First-principles data

| Formula | Case | Functional | Remark | Nuclear quadrupole coupling constant C_Q of ¹⁷O [MHz] | Asymmetry ηQ of the quadrupole coupling tensor |
|---|---|---|---|---|---|
| melt-quenched amorphous InGaZnO4 (quench rate 3 K/ps) | O atom (bonded to 1 In and 2 Ga; 3.33 Å from the defect) at interstitial H (charge -1; as a hydroxyl; nearest metals Zn at 2.4 Å, Ga at 2.5 Å, In at 2.6 Å, In at 2.7 Å and Zn at 3.0 Å) | r2SCAN | such values missed their lab check; a learned potential made the glass; it may ionize in a larger cell; metals trap two of the electrons, and in HSE06 such forms are almost never as stable as charge +1; includes a lasting rearrangement of the glass | 4.70 | 0.52 |